Calculated properties

formula	symmetry	case	theory	remark	result
ZrO2	Pca21	In_Zr center, 1 out of 8	HSE06	doubtful: it includes the strain energy of another functional's geometry	substitution energy 8.82 eV
Hf3Zr3CN5	Pmm2	V_Hf (q = 0) center (site 2 of 3), simulation box of 24 atoms	HSE06	-	electronic DOS in a window of about ±0.4 eV centered on the Fermi energy 0.213 states/eV per atom
Ru4Co4Ni3Rh	Fmm2	-	MACE-MPA-0 (machine-learned potential)	-	average volume per atom 12.4 Å3/atom
CrNbCN	P4/mmm	-	r²SCAN+rVV10	-	electronic DOS in a window of about ±0.4 eV centered on the Fermi energy 0.340 states/eV per atom; maximum atom-resolved spin moment 2.608 μB